DFT results

NaBiCr2O8 (sodium bismuth chromium oxide) [I-4m2] by r2SCAN => calculated band gap E_g 2.56 eV
pyrite-type MgSe2 by r2SCAN => calculated band gap E_g 2.08 eV
Li5AuO4 (lithium gold oxide) [C2/m] by HSE06 => calculated band gap E_g 3.78 eV
B4N4P4Se3 [Cm] by HSE06 => calculated band gap E_g 2.94 eV
huntite-type Al3B4LuO12 by DD-r2SCANH with spin-orbit coupling => calculated band gap E_g 9.64 eV
V2O5 [C2/m] by r2SCAN+rVV10 => calculated band gap E_g 2.32 eV; vs lab value: V2O5 (Pmmn): band gap = 2.35 eV
K2MgSe2 (potassium magnesium selenide) [Ibam] by r2SCAN+rVV10 => calculated band gap E_g 2.99 eV
H2O2Pb [C2/c] by DD-r2SCANH with spin-orbit coupling => calculated band gap E_g 4.62 eV
HgCdTi2O6 (mercury cadmium titanium oxide) [Pmn21] by HSE06 => calculated band gap E_g 3.11 eV
Cs2CdSn4 [Imm2] by HSE06 => calculated band gap E_g 1.26 eV
CsPS4Zn [P21] by HSE06 => calculated band gap E_g 3.21 eV
Rb2TlBiO3 (rubidium thallium bismuth oxide) [R3m] by HSE06 => calculated band gap E_g 2.38 eV
Ga2GeO5 [C2/m] by r2SCAN => calculated band gap E_g 3.44 eV
La7Pt3 [P63mc] by r2SCAN => calculated band gap E_g 0.00 eV
cubic F2Pb by HSE06 => calculated band gap E_g 5.74 eV; vs lab value: band gap = 5.0 eV (CaF2 type, approximate)
Ca2Ga3Al [P-6m2] by r2SCAN => calculated band gap E_g 0.00 eV